With ωB97M-V//ωB97X-D3(BJ), we obtain for the gas-phase reaction Al(CH3CH(CH3)O)(CH3)2 + Si(NH2)4 → Al(CH3)2(NH2) + Si(NH2)3(OCH(CH3)2) (second reactant: a molecular model of an amino group; surface modeled: silicon nitride) (remark: not checked against measurements) a relative enthalpy ΔH of the singlet TS in step 2 of 2 at 298 K (separated reactants as zero) of -78.6 kJ mol⁻¹.
With PBE0-D3(BJ)//ωB97X-D3(BJ), we obtain for the formation of MoH(SiH₃)(CO)₅ from Mo(CO)₅ and SiH₄ by gas-phase oxidative addition (remark: the same calculation in ωB97M-V missed its lab check on activation energies; a far lower saddle may exist) a relative enthalpy ΔH of the singlet TS in step 2 of 2 at 298 K (separated reactants as zero) of 20.5 kJ mol⁻¹.
With PBE0-D3(BJ)//ωB97X-D3(BJ), we obtain for the gas-phase oxidative addition Mo(CH2CHCH2)Cp(CO) + SiH2Cl2 → MoH(CH2CHCH2)(SiHCl2)Cp(CO) (remark: the same calculation in ωB97M-V missed its lab check on activation energies) a relative enthalpy ΔH of the singlet TS in step 2 of 2 at 298 K (separated reactants as zero) of -1.1 kJ mol⁻¹.
With CCSD(T)//ωB97X-D3(BJ), we obtain for the addition channel of the gas-phase MoO₂Cl₂ + BH₃ reaction leading to MoH(O)(BH₂O)Cl₂ (remark: not checked against measurements; its basis overbinds saddles with such heavy atoms, so the barrier is probably too low) a relative enthalpy ΔH of the singlet TS in step 2 of 2 at 298 K (separated reactants as zero) of -41.5 kJ mol⁻¹.
Calculations on the addition channel of the gas-phase MoO₂Br₂ + HCHO reaction leading to Mo(HCOO)(OH)Br₂ with PW6B95-D3(BJ)//ωB97X-D3(BJ) (remark: not checked against measurements) yield a TS enthalpy at 298 K vs. separated reactants (triplet path, step 2 of 2) of 223.5 kJ mol⁻¹.
With PW6B95-D3(BJ)//ωB97X-D3(BJ), we obtain for the gas-phase ligand exchange Ru(Me-amd)2(CO)2 + BH3 → RuH(Me-amd)(CO)2 + BH2N(C(CH3)(NCH3))(CH3) (Me-amd: N,N'-dimethylacetamidinate) (remark: not checked against measurements) a relative enthalpy ΔH of the singlet TS in step 2 of 2 at 298 K (separated reactants as zero) of -71.2 kJ mol⁻¹.
With ωB97M-V//ωB97X-D3(BJ), we obtain for the O-atom transfer VOCl₃(g) + CO(g) → VCl₃(g) + CO₂(g) (remark: this method missed its lab check on activation energies; spin-contaminated; part of the path wasn't followed, so the barrier may be higher) an activation enthalpy ΔH‡ at 298 K relative to separated reactants (singlet pathway) of 150.8 kJ mol⁻¹.
With PBE0-D3(BJ)//ωB97X-D3(BJ), we obtain for the gas-phase silylation Ir(CH2CHCHCH2)Cp + SiH4 → Ir(CH2CHCHCH2)(SiH3) + CpH (remark: not checked against measurements) a relative enthalpy ΔH of the singlet TS in step 1 of 2 at 298 K (separated reactants as zero) of 103.8 kJ mol⁻¹.
With PBE0-D3(BJ)//ωB97X-D3(BJ), we obtain for the gas-phase ligand exchange Ir(MeCp)(chd) + AlH3 → IrH(chd) + AlH2(MeCp) (chd: 1,3-cyclohexadiene) (remark: not checked against measurements) a relative enthalpy ΔH of the singlet TS in step 1 of 2 at 298 K (separated reactants as zero) of 16.0 kJ mol⁻¹.
With ωB97M-V//ωB97X-D3(BJ), we obtain for the gas-phase oxidative addition CoCp(CO) + H2 → CoH2Cp(CO) (remark: this method missed its lab check on activation energies) a relative enthalpy ΔH of the singlet TS in step 2 of 2 at 298 K (separated reactants as zero) of -14.0 kJ mol⁻¹.
With PW6B95-D3(BJ)//ωB97X-D3(BJ), we obtain for the formation of CuH(SiHCl₂)Cl from CuCl and SiH₂Cl₂ by gas-phase oxidative addition (remark: the same calculation in ωB97M-V missed its lab check on activation energies; part of the path wasn't followed, so the barrier may be higher) a transition-state enthalpy at 298 K (relative to the separated reactants, triplet path) of 242.6 kJ/mol.
Calculations on the reaction of IrF₆ with HI to form IrF₅I and HF in the gas phase with ωB97M-V//ωB97X-D3(BJ) (remark: this method missed its lab check on activation energies; strong spin-orbit coupling is left out) yield a transition-state enthalpy at 298 K (relative to the separated reactants, quartet path, step 1 of 2) of -2.2 kJ/mol.